First-principles data

[DFT-HSE06] dangling bond on a silicon atom with two Si and one O nearest neighbors, in the vicinity of the HfO2/Si(001) interface, 0.4 Å into the Si from interface 1, the upper (001) face of Si against HfO2, total charge +1, reaction: Si-H + H on an anion → bare Si + H2 (remark: one path at one site in one model; the end was held apart, and is no minimum; a doubtful saddle; no saddle lies above both ends; more than one step, with one saddle converged; this method missed its lab check): activation energy of the reverse reaction = 0.00 eV
[RPBE] an N dangling bond (backed by three Ga) near the interface of Al2O3 on GaN(0001), 1.1 Å into the GaN from interface 2, the N face, (000-1), of GaN against Al2O3, total charge 0, reaction: N• + H2 → N-H + H (remark: one path at one site in one model; the released atom ends up bonded, not free; a doubtful saddle; no saddle lies above both ends; not checked against measurements): activation energy of the reverse reaction = 0.79 eV
[DFT-HSE06] interfacial Si dangling bond (O₂Si back-bonds) at the Si(001)/SiO2 interface, structural model 2, 0.9 Å into the amorphous SiO2 from interface 1, total charge +1, reaction: Si-H → bare Si + H in a nearby bond (remark: one path at one site in one model; this method missed its lab check): activation energy of the reverse reaction = 0.58 eV
[rev-vdW-DF2//r2SCAN+rVV10] (2×1) Si(100) with one chlorine atom chemisorbed on each atom of the surface dimers, etch step (*O)(*Si)(*SiCl)SiCl + Cl2(g) → (*O)(*Si)SiCl2 + *SiCl2 (Cl2 breaking the Si-Si dimer bond; O inserted in one of its back bonds), 1.18 nm² slab model (remark: r2SCAN+rVV10 missed its lab check on barriers; a lower path may exist; the molecule's second half may instead land elsewhere or escape): activation energy of the reverse reaction = 2.45 eV